DFT results

[r²SCAN] O vacancy in low-density a-InGaZnO4 (density 5.53 g/cm³), mean for O sites in Ga1Zn3 coordination (remark: a learned potential made the glass; not checked against measurements): energy referenced to the average over O sites, charge +2 = -0.16 eV